Computed values

Formula	Theory	Remark	Result
trigonal SrMg2As2(0001) grown on cubic BaS(100)	r2SCAN+rVV10	-	work of separation 0.59 J/m²; shortest distance across 2.62 Å; interface dipole 0.98 eV
cubic Pd(100)/cubic BN(110) interface	r2SCAN+rVV10 with HSE06 band edges	this method failed a lab check: a barrier's change between two metals on one substrate	electron barrier 3.19 eV; hole barrier 2.60 eV
cubic LaTe(100) grown on hexagonal Si3N4(11-20)	r2SCAN+rVV10	-	shortest distance across 2.31 Å; interface dipole -3.40 eV
a-Ta0.8Ca0.2O1.6N0.4/GaN gate stack	r²SCAN	a learned potential made the glass	insulator density 6.863 g/cm³; insulator's optical permittivity 4.388
P-3m1 La2O2S(01-11) on P21/c La2SiO5(10-1)	r2SCAN+rVV10	-	work of separation 0.87 J/m²; shortest distance across 2.49 Å; interface dipole -0.12 eV
corundum-structured In2O3(11−20) covered by Ni(001)	r2SCAN+rVV10	-	spacing 1.29 Å
cubic PbS(110) grown on HfO2(110) (Pca21)	r2SCAN+rVV10	-	work of separation 0.96 J/m²; shortest distance across 2.33 Å; interface dipole 0.35 eV
Si0.375Ge0.53125Sn0.09375/GeSn (Sn content 3.125%) on a (001) Ge substrate	HSE06 + spin-orbit coupling	-	electron barrier from the first layer into the second 0.037 eV; hole barrier from the first layer into the second -0.206 eV; calculated first layer's gap 0.783 eV; calculated second layer's gap 0.614 eV
Si(001) covered by Rh2Si, with segregated Er	r2SCAN with HSE06 band edges	this method failed its lab check; 4f levels left out	electron barrier 0.60 eV; hole barrier 0.52 eV
hexagonal C(0001) grown on rhombohedral ZnPtF6(12-32)	r2SCAN+rVV10	this method failed a lab check: work of separation	work of separation 0.25 J/m²
cubic TaIr3(110) grown on cubic Tl2PtCl6(110)	r2SCAN+rVV10	this method failed a lab check: work of separation	work of separation 1.59 J/m²
β-Ga2O3(100) covered by WN	r²SCAN	-	interface energy -1.65 J/m²
AlP/AlGaAs (Al content 6.25%) on a (001) AlP substrate	HSE06 + spin-orbit coupling	-	electron barrier from the first layer into the second 0.561 eV; hole barrier from the first layer into the second -1.286 eV; calculated first layer's gap 2.250 eV; calculated second layer's gap 1.524 eV
a-ZrO2–MgZr interface	r2SCAN with HSE06 band edges	a learned potential made the glass; doubtful	hole barrier 4.286 eV
graphite/ML MoSSe (S side down) junction	r2SCAN+rVV10	-	unrelaxed work of separation 0.325 J/m²; spacing 3.494 Å; work function of the contact 4.260 eV; change of vacuum level on adding the sheet -0.371 eV
AlN(10-10) covered by Ti3Ir	r²SCAN	-	interface energy 0.95 J/m²